unsupported 5-cation-layer HfO2 (111) slab cleaved from the centrosymmetric orthorhombic Pbcn phase, indexed in a 4.9 × 5.7 × 5.2 Å basis, double-sided H2O adsorption, 2 per side per 48 Å² cell | r2SCAN+rVV10 (remark: not checked against measurements; the bare film is only metastable; it may have no barrier to the lower form; sensitive to the arrangement of H; only metastable) | ionization potential change ΔI compared with the bare slab (bulk valence band top to vacuum level, both faces averaged) -0.11 eV
unsupported 6-cation-layer (010) slab cleaved from ferroelectric o-ZrO2 (Pca21), polar axis [001], HCl-covered surfaces (2 HCl/27 Å² each) | HSE06 on r2SCAN+rVV10 geometries (remark: not checked against measurements; the bare film is only metastable; sensitive to the arrangement of H) | ionization potential change ΔI compared with the bare slab (bulk valence band top to vacuum level, both faces averaged) 1.12 eV